{"formula": "Sc4CoGa3", "sg": "P4/mmm, no. 123", "xc": "r2SCAN", "theoretical E_gap [eV]": 0.00}
{"formula": "La2Ni3CuP4", "sg": "P-4m2, no. 115", "xc": "r2SCAN", "11 component of the elastic stiffness tensor in Voigt notation [GPa]": 218, "12 component of the elastic stiffness tensor in Voigt notation [GPa]": 86.2, "13 component of the elastic stiffness tensor in Voigt notation [GPa]": 91.6, "33 component of the elastic stiffness tensor in Voigt notation [GPa]": 209, "44 component of the elastic stiffness tensor in Voigt notation [GPa]": 94.8, "66 component of the elastic stiffness tensor in Voigt notation [GPa]": 55.5}
{"formula": "Ta2Pd3S8", "sg": "Pbam, no. 55", "xc": "r2SCAN shifted to the HSE06 gap", "index of refraction along a at a wavelength of 589 nm": 4.01, "index of refraction for b-polarized light (589 nm)": 3.83, "index of refraction along c at a wavelength of 589 nm": 4.06}
{"formula": "Sr2Sn(Se4)(OH)6·6H2O", "sg": "P-1, no. 2", "xc": "r2SCAN+rVV10", "m*h (7° off [110]) [m0]": 1.1, "m*h (14° off [1−10]) [m0]": 4.2, "hole mass 2° off the ab-plane normal [m0]": 46}